Computed values

| Formula | Symmetry | Theory | Remark | Mixing energy relative to InBiO4 and InPO4 in the Cmmm structure [meV atom⁻¹] |
|---|---|---|---|---|
| BiIn2PO8 | Immm, orthorhombic | RPA@r2SCAN | doubtful: the cell and its end members may not have kept one structure | 41.52 |